We ran rev-vdW-DF2 on 1,3-CHD on Ir(111) with 5.8 preadsorbed CO per nm² (1.03 nm² cell, chd: 1,3-cyclohexadiene) (remark: the layer rearranges into a higher form than its reference, and a lower one may exist) and found that its net atoms-in-molecules (AIM) charge of the adsorbate is -0.02 e, its change in surface work function after adsorption is -0.72 eV and its highest-frequency harmonic mode of the adsorbate is 3031 cm^-1.
When CH3CH(CH3)OH adsorbed on Ru(0001) precovered with 1.9 (MeCp) per nm² (1.59 nm² cell) is calculated with rev-vdW-DF2, the net atoms-in-molecules (AIM) charge of the adsorbate is -0.04 e, the change in surface work function after adsorption is -0.28 eV and the highest-frequency harmonic mode of the adsorbate is 3258 cm^-1.